When a 2D sheet of ZrSnSe4 (under an in-plane biaxial strain of +0.75%) is calculated with DFT (PBEsol), the strain energy is 1.086 meV per atom and the avg. in-plane σ2D (tension > 0) is 0.542 N/m.
We ran SevenNet-0 (machine-learned potential) on GeSiN2O (space group P21, monoclinic) (biaxially strained by +3% in the (100) plane) and found that its strain energy is 15.42 meV per atom and its average in-plane stress (σxx + σyy)/2 (tensile > 0) is 6.199 GPa.
We ran DFT (PBEsol) on TiGeSiO6 (space group P2, monoclinic) (biaxially strained by -2% in the (001) plane) and found that its strain energy is 5.695 meV per atom and its average in-plane stress (σxx + σyy)/2 (tensile > 0) is -2.575 GPa.
We ran DFT (PBE) on a 2D sheet of GeBi2Te4 (under an in-plane biaxial strain of +4%) and found that its strain energy is 20.77 meV per atom and its avg. in-plane σ2D (tension > 0) is 3.250 N/m.